Calculated properties

Q: What does DFT (r2SCAN) give for orthorhombic Np2LiRbS4 in Cmcm?
A: The minimum lithium–sulfur bond distance d_min is 2.39 Å, the minimum neptunium–sulfur bond distance d_min is 2.81 Å and the minimum rubidium–sulfur bond distance d_min is 3.33 Å.

Q: What does r²SCAN+rVV10 give for monoclinic C2H4N8O2Zn in C2/c?
A: The minimum oxygen–hydrogen bond distance d_min is 0.98 Å, the closest N–N contact distance is 1.31 Å, the minimum carbon–nitrogen bond distance d_min is 1.33 Å and the minimum zinc–oxygen bond distance d_min is 2.05 Å.